Computed values

| formula | system | theory | result |
|---|---|---|---|
| transition state for the gas-phase protolysis reaction WH₃Cl₃ + H₂ → WH₄Cl₂ + HCl | S = 0 pathway | ωB97X-D3(BJ) | breaking W–Cl bond length 2.59 Å; W–Cl Mayer BO (bond being broken) 0.60; H···H distance (breaking bond) 1.01 Å; breaking H···H Mayer bond order 0.34; incipient W–H bond distance 1.79 Å; Mayer bond order (MBO) of the W–H bond being formed 0.58 |
| transition state for the gas-phase protolysis reaction W(OH)₂Cl₄ + H₂O → W(OH)₃Cl₃ + HCl | S = 0 pathway | ωB97X-D3(BJ) | breaking W–Cl bond length 2.79 Å; W–Cl Mayer BO (bond being broken) 0.46; breaking H–O bond length 1.37 Å; H–O Mayer BO (bond being broken) 0.22; incipient W–O bond distance 2.02 Å; Mayer bond order (MBO) of the W–O bond being formed 0.86 |